Calculated properties

Q: What does a mean-field microkinetic model on optB88-vdW//rev-vdW-DF2 (worse than guessing on published processes) give for thermal ALD of NiAl on Al-terminated NiAl(100) from Ni(Me-amd)2, then Al(CH3CH(CH2)CH3)3 (doses: 10 Pa for 2 s then 100 Pa for 10 s, with 5 s purges, Me-amd: N,N'-dimethylacetamidinate) (remark: this model missed its lab check; growth from the precursor alone may be false; the precursor already loosens a ligand as it lands; the model has no sink for the precursor's carbon, so any that stays limits growth; saturation is unsure, as dense layers rebuild the surface; growth, off the film's composition, with solid C favoured; the amount may depend on the film's assumed reach; the co-reactant alone keeps depositing its own metal; the cycles swing, perhaps falsely, and their mean is taken)?
A: The net growth per cycle (GPC) of Al at 400 °C is 1.6 atoms/nm² and the net growth per cycle (GPC) of Ni at 400 °C is 0.23 atoms/nm².

Task: estimate the result of a mean-field microkinetic model on RPBE//rev-vdW-DF2 (worse than guessing on published processes) for thermal ALD of RuAl on Al/Ru-terminated RuAl(110) from Ru(Me-amd)2(CO)2, then Al(CH3CH(CH2)CH3)3 (doses: 10 Pa for 2 s then 100 Pa for 10 s, with 5 s purges, Me-amd: N,N'-dimethylacetamidinate) (remark: this model missed its lab check; the precursor already loosens a ligand as it lands; the model has no sink for the precursor's carbon, so any that stays limits growth; no growth of RuAl, with solid C favoured; that may be false, as this functional puts deposition too far uphill; not yet steady).
Answer: net growth per cycle (GPC) of Al at 200 °C 0.18 atoms/nm² and net growth per cycle (GPC) of Ru at 200 °C 0.00 atoms/nm²